{"compound": "adsorbed H atom on the mixed Al–Ni termination of NiAl(110) in the presence of preadsorbed O (6.4 atoms nm⁻²)", "system": "surface cell area 0.94 nm²", "method": "rev-vdW-DF2", "remark": "the search may have missed a lower arrangement of the layer", "shortest bond from adsorbate H to surface Ni [Å]": 1.70, "shortest bond from adsorbate H to surface Al [Å]": 2.03}